Sr3HfTiO7 (I4mm) was studied in r2SCAN, where its lattice constant a equals 4.018 Å, its lattice constant c equals 20.58 Å, its density equals 6.011 g/cm³ and its mean distance to the nearest neighbour equals 2.133 Å.
C18H10F2N2O4 (P-1) (at 2 GPa) was studied in r²SCAN+D3(BJ), where its lattice constant a equals 3.809 Å, its lattice constant b equals 8.102 Å, its lattice constant c equals 10.90 Å, its density equals 1.827 g/cm³, its mean distance to the nearest neighbour equals 1.172 Å and its change in volume equals -8.926 %.
Sn3CoNi12 (P4/mmm) was studied in PBEsol, where its lattice constant a equals 3.642 Å, its lattice constant c equals 14.41 Å, its density equals 9.728 g/cm³ and its mean distance to the nearest neighbour equals 2.520 Å.
Within r2SCAN, Li3SbS4 (I4/mmm) (at 4.5 GPa) is found to have a lattice constant a of 5.109 Å, a lattice constant c of 9.998 Å, a density of 3.446 g/cm³, a mean distance to the nearest neighbour of 2.467 Å, a shortest distance from Li to its first shell of neighbours of 2.499 Å and a longest distance from Li to its first shell of neighbours of 2.605 Å.
ZrV2C2 (Immm) was studied in r2SCAN, where its lattice constant a equals 3.113 Å, its lattice constant b equals 3.996 Å, its lattice constant c equals 9.900 Å, its density equals 5.854 g/cm³ and its mean distance to the nearest neighbour equals 2.072 Å.
Ti3TaC3 (Cmcm) was studied in r2SCAN, where its lattice constant a equals 8.712 Å, its lattice constant b equals 8.630 Å, its lattice constant c equals 4.327 Å, its density equals 7.363 g/cm³, its mean distance to the nearest neighbour equals 2.117 Å and its shortest distance from Ta to its first shell of neighbours equals 2.161 Å.
Within r2SCAN, Na2AlNiO4 (P2/m) (at 6 GPa) (remark: not the ground state) is found to have a lattice constant a of 4.883 Å, a lattice constant b of 2.909 Å, a lattice constant c of 5.389 Å, a density of 4.431 g/cm³, a mean distance to the nearest neighbour of 1.972 Å and a shortest distance from Ni to its first shell of neighbours of 1.887 Å.
CuAlOTe (P4/nmm) was studied in r2SCAN, where its lattice constant a equals 3.591 Å, its lattice constant c equals 9.614 Å, its density equals 6.273 g/cm³ and its mean distance to the nearest neighbour equals 2.270 Å.